formula, space group, method, calculated E_gap [eV]
monoclinic SnIn3Au8, Cm, r²SCAN, 0.00
LiHfPdIn, F-43m, HSE, 0.78
cubic MnTlCs2Br6, Fm-3m, HSE, 0.00
monoclinic Pd4ScSb, C2/m, HSE, 0.00
tetragonal ZnAg2O2, P4_32_12, HSE, 1.31
tetragonal TaRhGaO6, P4_2nm, HSE, 1.56
KAgBe2F6, C2/c, r²SCAN, 3.55
Fe2Si, Pnma, HSE, 0.00
trigonal Ag2KRbPo2, P-3m1, HSE, 0.45
monoclinic C12H19NO7, P2_1, r2SCAN+rVV10, 4.82
rhombohedral PaCeO4, R-3m, HSE, 2.19
monoclinic BiRbIF3, C2/m, HSE, 4.00
orthorhombic SrTeSe3, Pnma, r2SCAN+rVV10, 1.28
monoclinic Pb2MgB2O6, C2/m, HSE, 3.72
trigonal MgSr3Sb2O9, P-3m1, HSE, 2.99
monoclinic LaKSiS4, P2_1/m, GW (G0W0 from r2SCAN), 4.31
triclinic C4H6N2O6, P-1, HSE, 4.74
orthorhombic U3TlO9, Cmmm, HSE, 2.80
tetragonal CrMnTl2F6, I4/mmm, HSE, 2.56
monoclinic SnH2F2, P2_1, HSE, 4.70
orthorhombic HgRb2BrCl3, Immm, HSE, 2.13
monoclinic Al2Au2Pd3, C2/m, r²SCAN, 0.00
La2In3Sn3, Pmmm, r²SCAN, 0.00
tetragonal Sc3Co2B2N3, I4/mmm, r²SCAN, 0.00
tetragonal YLiAsH, P4/nmm, r²SCAN, 0.95
trigonal Pd2TlSe3, P-3m1, HSE, 0.55
SrCoO3, C2221, HSE, 2.23
Y3NiAu, C2/m, r²SCAN, 0.00
SrAl2As2, P2/m, HSE, 1.03
monoclinic PuYBr6, C2, r2SCAN+rVV10, 1.07
Ca2MoN3, C2/c, HSE, 0.00
monoclinic TiAgCsTe3, P2_1/m, r2SCAN+rVV10, 0.17